CdTe (space group R3m)
functional: PBEsol+D3(BJ)
calculated energy band gap: 0.87 eV
lab value: CdTe (zincblende, F-43m): band gap 1.43 eV (298 K)

ordered NbW$_{0.5}$Mo$_{0.5}$ (space group No. 99)
functional: SCAN
cell volume per atom: 16.5 Å³ per atom

TiW$_2$Ir intermetallic (space group No. 131)
functional: HSE06
calculated energy band gap: 0.00 eV

ordered In$_{0.5}$Al$_{0.5}$P$_{0.75}$Sb$_{0.25}$ (space group No. 25)
functional: r²SCAN
electron band mass: 0.16 m_0